| Crystal | Space group | Functional | Remark | Formation enthalpy [eV atom⁻¹] |
|---|---|---|---|---|
| barium titanium tin oxide Ba2TiSnO6 | #225 | mBEEF | - | -2.9 |
| Co4GaAl2Sn | Pmmm | LDA | doubtful: it includes the strain energy of another functional's geometry | -0.3 |
| Ge3Te8Ti | #3 | PBEsol | - | -0.1 |
| Rb4Se3S | P3m1 | MACE-MPA-0 (machine-learned potential) | - | -0.9 |
| C4Ge5Si | #8 | PBEsol | - | 0.5 |
| Al4As3InNP | #8 | PBEsol | - | -0.4 |
| TiInSeS | R3m | PBEsol | - | -1.0 |
| Ge3S4Si | #8 | HSE06+D3(BJ) | - | -0.4 |
| titanium rhodium germanide TiRh2Ge2 | #139 | LDA | doubtful: it includes the strain energy of another functional's geometry | -0.4 |
| potassium sodium titanium fluoride KNaTiF6 | #149 | SevenNet-0 (machine-learned potential) | - | -3.2 |
| calcium nickel phosphide Ca2Ni3P4 | #115 | LAK | doubtful: it includes the strain energy of another functional's geometry | -0.8 |
| C3Mo2SiZr2 | #44 | r2SCAN | - | -0.1 |
| tungsten palladium nickel germanide WPdNi2Ge2 | #99 | SCAN | doubtful: it includes the strain energy of another functional's geometry | -0.1 |
| rubidium copper gold oxide Rb2CuAuO4 | #38 | SevenNet-l3i5 (machine-learned potential) | - | -0.9 |
| V-Fe compound V2Fe | #70 | PET-OMat-S (machine-learned potential) | - | 0.0 |
| lanthanum yttrium germanide LaYGe2 | #38 | r2SCAN | - | -0.9 |
| Sr3GaO | Pm-3m | PBEsol | - | -1.3 |
| C8PbSi7 | #160 | LDA | - | 0.1 |
| AlAsGa3Sb3 | #25 | LDA | - | -0.2 |
| Sc-Zr-Mg compound ScZr2Mg | #119 | vdW-DF | doubtful: it includes the strain energy of another functional's geometry | 0.0 |
| Cs3K2LiSb2 | R-3m | r2SCAN | - | -0.6 |
| Fe-Co-Ni compound Fe2CoNi5 | #10 | mBEEF | doubtful: it includes the strain energy of another functional's geometry | -0.1 |
| scandium aluminum nitride Sc5AlN6 | #10 | r2SCAN | - | -2.0 |
| niobium cobalt boride NbCo2B2 | #139 | WC | - | -0.6 |
| MgAl3O | Pm-3m | MACE-MPA-0 (machine-learned potential) | - | -0.7 |
| GaInPSb | #160 | r2SCAN | - | -0.2 |
| Sr2CaWO6 | C2/m | HSE06 | - | -2.8 |
| Ti-Co compound Ti2Co | #139 | PBEsol | - | -0.3 |
| Sc-Ni-Al compound ScNiAl | #189 | optPBE-vdW | - | -0.7 |
| W-Cu-Al compound WCu2Al | #123 | TM | - | 0.1 |
| lead mercury telluride Pb3HgTe4 | #123 | PET-MAD-S 1.6 (machine-learned potential) | - | -0.4 |
| manganese iron gold carbide Mn3FeAu2C2 | #6 | LDA | doubtful: it includes the strain energy of another functional's geometry | 0.0 |